| compound | space group | system | method | remark | result |
|---|---|---|---|---|---|
| Mg2Rh5AlB2 | P4/mbm | p-type conduction | r2SCAN with spin–orbit coupling | The undoped crystal's own electrons and holes change the coefficient by 10 μV/K or more up to 10²¹ per cm³ at 300 K, up to 10²¹ at 600 K and up to 10²¹ at 900 K, and the second set's often at heavier doping and lower temperature too. Those values hang on the overlap, and on giving electrons and holes the same relaxation time. r2SCAN can close a real gap | absolute Seebeck coefficient S(T = 600 K) at doping level N = 1e+18 cm⁻³ 16 μV/K; absolute Seebeck coefficient S(T = 600 K) at doping level N = 1e+19 cm⁻³ 16 μV/K; absolute Seebeck coefficient S(T = 600 K) at doping level N = 1e+20 cm⁻³ 16 μV/K; absolute Seebeck coefficient S(T = 600 K) at doping level N = 1e+21 cm⁻³ 14 μV/K |
| RhAs | Pnma | - | r2SCAN | - | temperature derivative of thermal pressure in the a direction at 300 K 5.6 MPa/K; temperature derivative of thermal pressure in the b direction at 300 K 5.3 MPa/K; ∂Pc/∂T at constant strain at 300 K 5.9 MPa/K |